Computed values

Ge₂HfSn [R3m, No. 160] by MACE-MPA-0 (machine-learned potential) => single-crystal elastic constant C11 61.83 GPa, single-crystal elastic constant C12 43.32 GPa, single-crystal elastic constant C13 50.45 GPa, single-crystal elastic constant C33 67.03 GPa, single-crystal elastic constant C44 -2.64 GPa
double perovskite Cs2AgGaBr6 [Fm-3m] by PET-OMat-S (machine-learned potential) (remark: doubtful: the cell is unstable against strain in DFT) => single-crystal elastic constant C11 19.31 GPa, single-crystal elastic constant C12 24.33 GPa, single-crystal elastic constant C44 10.45 GPa
BiF₆K₂Na [P4/mmm, No. 123] by PET-MAD-S 1.6 (machine-learned potential) => single-crystal elastic constant C11 129.3 GPa, single-crystal elastic constant C12 14.64 GPa, single-crystal elastic constant C13 11.45 GPa, single-crystal elastic constant C33 57.16 GPa, single-crystal elastic constant C44 -26.73 GPa
ILiO₄ [I4₁/a, No. 88] by GGA-PBEsol (remark: doubtful: the cell is unstable against strain in DFT) => single-crystal elastic constant C11 35.78 GPa, single-crystal elastic constant C12 73.08 GPa, single-crystal elastic constant C13 26.83 GPa, single-crystal elastic constant C33 40.14 GPa, single-crystal elastic constant C44 10.35 GPa